DFT results

compound, space group, functional, result
tetragonal Rb2SrSnO4, I-4, HSE06, net magnetic moment 0.00 μB per atom
trigonal ScZr2CN2, P-3m1, r2SCAN, volume 12.2 Å³ per atom